HfZr2TiO8 (space group P2) (+1.5% shear strain between [010] and [001]) was studied in DFT (r2SCAN) (remark: doubtful), where its harmonic average of the effective mass of holes over crystal directions equals 2.928 m_0.

Within GFN1-xTB (tight binding), SnSi₆C₇ (space group R3m) ((11-20) biaxial strain, ε = +2%) is found to have a harmonic average of the effective mass of holes over crystal directions of 1.235 m_0.

NaLi₂Sc₃N₃Cl₃ (space group Cm) (+2.4% (010) biaxial strain, out-of-plane dimension fixed) was studied in DFT-PBEsol (remark: doubtful), where its harmonic average of the effective mass of holes over crystal directions equals 4.510 m_0.

Within DFT-PBEsol, AlTaO4 (space group Pbcn) (+2% uniaxial strain along [010], other dimensions held) (remark: doubtful) is found to have a harmonic average of the effective mass of holes over crystal directions of 1.462 m_0.

WMoS₂Se₂ (space group P3m1) ((0001) biaxial strain, ε = -1%) was studied in GLLB-SC, where its harmonic average of the effective mass of holes over crystal directions equals 0.831 m_0.

Mg2ZnO3 (space group Immm) (+3% biaxial strain in the (001) plane) was studied in DFT-PBE (remark: doubtful), where its harmonic average of the effective mass of holes over crystal directions equals 2.502 m_0.

Within LAK, BaNiF4 (space group Cmc21) (+0.75% uniaxial strain along [100]) (remark: doubtful) is found to have a harmonic average of the effective mass of holes over crystal directions of 8.004 m_0.

Within DFT (r2SCAN), In₅AlP₄As₂ (space group Cm) is found to have a harmonic average of the effective mass of holes over crystal directions of 0.182 m_0.